First-principles data

At the DFT (r2SCAN) level, rhombohedral Ta4MoC5 (R-3m, No. 166) shows a lattice constant a of 3.148 Å, a lattice constant c of 38.46 Å, a density of 13.28 g/cm³ and a mean distance to the nearest neighbour of 2.220 Å.

According to DFT (LDA), thiospinel CoNi2S4 (ε_biax = +2% in the (100) plane) has a volume of 14.0 Å³ per atom.

According to DFT-PBE, Ni7Si4 (P-6m2) (+0.5% biaxial strain in the (0001) plane) has a density of states within about 0.4 eV of the Fermi level of 0.486 states/eV per atom.

At the PBE+D3(BJ) level, monoclinic ordered Hf0.5Ti0.5I4 (P2, No. 3) (-0.5% axial strain in the [010] direction) shows a longest distance from I to its first shell of neighbours of 2.984 Å and a mean transverse strain of 0.101 %.

According to rigid-ion Morse (force field), orthorhombic MgZr2O5 (Cmcm, No. 63) (remark: without LO-TO splitting) has a highest zone-center phonon frequency of 899 cm⁻¹.

According to PET-OMat-S (machine-learned potential), cubic NaLaFeTaO6 (F-43m, No. 216) (at 9 GPa) has a volume of 11.3 Å³ per atom.

At the DFT-PBEsol level, tetragonal La2CoSnO6 (P4/mmm, No. 123) (at 9 GPa) (remark: doubtful: the k-mesh, or the interpolation on it, may be too coarse) shows a density of states within about 0.2 eV of the Fermi level of 0.168 states/eV per atom and a spin polarisation near the Fermi level of -19.10 %.

According to DFT-PBEsol, monoclinic Ga3Al5N3As5 (Cm, No. 8) has a shortest distance from Ga to its first shell of neighbours of 1.939 Å and a longest distance from Ga to its first shell of neighbours of 2.606 Å.

According to DFT-PBE, orthorhombic ordered Hg0.2Zn0.8Se0.8Te0.2 (Imm2, No. 44) has a mean electron effective mass of 0.05 electron masses.

According to DFT (r2SCAN), trigonal Pt2Al3 (P-3m1, No. 164) (ε_biax = -2.4% in the (0001) plane) has a density of states within about 0.2 eV of the Fermi level of 0.157 states/eV per atom, an energy relative to the unstrained cell of 18.05 meV/atom and a mean in-plane stress, positive in tension of -7.645 GPa.

According to DFT-PBE, trigonal Si2CGe (P3m1, No. 156) (ε_biax = +1.5% in the (0001) plane) has a volume of 15.9 Å³ per atom.

At the DFT-PBEsol level, ZrPtSi2 (Pmc21) (-1% uniaxial strain along [010]) shows a lattice constant a of 3.067 Å, a lattice constant b of 6.851 Å, a lattice constant c of 6.164 Å, a density of 8.782 g/cm³, a mean distance to the nearest neighbour of 2.547 Å and a shortest distance from Si to its first shell of neighbours of 2.459 Å.